Computed values

[LDA] wurtzite GaN with 33.3% Lu on the cation sublattice, (0001) thin film under 0% biaxial strain, one quasirandom Ga32Lu16N48 supercell, monodomain state (remark: the same calculation in r2SCAN+rVV10 missed its lab check): out-of-plane d33,f of a substrate-clamped film = 7.93 pm/V
[PBEsol] polar Pca2₁ phase of HfO2 with 3.12 cat.% Mg and compensating vacancies on 1.56% of O sites, single-domain (001) epitaxial film at +1% in-plane biaxial strain, single Hf31MgO63 SQS, 1 ∥ long axis, 3 ∥ polarization defined relative to the fluorite phase (remark: not checked against measurements): out-of-plane d33,f of a substrate-clamped film = -4.15 pm/V
[r²SCAN+rVV10] polar orthorhombic (space group No. 29) Hf0.5Zr0.5O2 co-substituted with Al (12.5% of cation sites) and Ti (6.25% of cation sites) plus compensating O-site vacancies (3.12% of O sites), zero external stress, one Hf13Zr13Al4Ti2O62 SQS supercell, one domain, index 1 for the long axis and 3 for the polar axis, pointing along P relative to fluorite (remark: not checked against measurements; a more distorted form of the stress-free polar phase is lower): d33,f of a substrate-clamped film along the c axis = -6.66 pm/V
[HSE06] Ga,Ta-codoped polar orthorhombic Hf0.5Zr0.5O2 (Pca2₁) with 12.5% Ga and 12.5% Ta on the cation sites, zero external stress, one Hf12Zr12Ga4Ta4O64 SQS supercell, one domain, index 1 for the long axis and 3 for the polar axis, pointing along P relative to fluorite (remark: not checked against measurements; the polar phase is strongly distorted; functionals disagree widely): d33,f of a substrate-clamped film along the c axis = -8.62 pm/V